Computed values

Calculations on thermal ALD of W on W(110) using WCl5 and CH3OH (doses: 10 Pa for 2 s then 100 Pa for 10 s, with 5 s purges) with a mean-field microkinetic model on rev-vdW-DF2 (worse than guessing on published processes) (remark: this model missed its lab check; saturation is unsure, as dense layers rebuild the surface; no growth of W, with solid WCl3 favoured; that may be false, as this functional puts deposition too far uphill) yield a net number of W atoms deposited per unit area per cycle at 200 °C of 0.00 atoms/nm².